DFT results

Formula & System & Functional & Remark & ⁷⁵As isotropic hyperfine coupling constant a$_{iso}$ [MHz] & ⁷⁵As dipolar hyperfine coupling A$_{dip}$ (A∥ = A$_{iso}$ + 2A_dip) [MHz] \\
\hline
gallium(III) arsenide & $\mathrm{Ga_{As}}$-$\mathrm{C_{As}}$ associate, charge 0, spin 1/2, about Cs symmetry, nucleus: As with 4 Ga at 2.46 to 2.48 Å, 3.79 Å from the atom with the most spin, mean of 2 alike & DD-PBE0 on HSE06 geometries & probably depends on the cell's size; the isotropic part lacks core polarization & 18.3 & 10.4 \\